First-principles data

With an independent-particle absorption spectrum with spin-orbit coupling (r2SCAN, with G0W0's shift), we obtain for tetragonal ordered CdTe₀.₅Se₀.₅ (P4̄m2, no. 115) (gap: G0W0, wavelength: 589, thickness: 500) a theoretical height of the onset of absorption above the band gap with spin-orbit coupling of 0.09 eV, a refractive index at 589 nm with spin-orbit coupling of 2.73 and a birefringence at 589 nm with spin-orbit coupling of 0.029.
With an independent-particle absorption spectrum with spin-orbit coupling (r2SCAN, with HSE06's shift), we obtain for tetragonal Ga₂O₆Sr₃ (I4/mmm, no. 139) (gap: HSE06, wavelength: 589, thickness: 500) a theoretical height of the onset of absorption above the band gap with spin-orbit coupling of 0.69 eV, a refractive index at 589 nm with spin-orbit coupling of 1.93 and a birefringence at 589 nm with spin-orbit coupling of 0.052.
Calculations on tetragonal F₂OPb₂ (P4₂/nmc, no. 137) (gap: HSE06, wavelength: 589, thickness: 500) with an independent-particle absorption spectrum with spin-orbit coupling (r2SCAN, with HSE06's shift) yield a theoretical height of the onset of absorption above the band gap with spin-orbit coupling of 0.20 eV, a refractive index at 589 nm with spin-orbit coupling of 2.10 and a birefringence at 589 nm with spin-orbit coupling of 0.037.
With an independent-particle absorption spectrum with spin-orbit coupling (r2SCAN, with G0W0's shift), we obtain for rhombohedral ordered InTe₀.₅Se₀.₅ (R3m, no. 160) (gap: G0W0, wavelength: 589, thickness: 500) a theoretical height of the onset of absorption above the band gap with spin-orbit coupling of 0.08 eV, a refractive index at 589 nm with spin-orbit coupling of 3.08 and a birefringence at 589 nm with spin-orbit coupling of 0.069.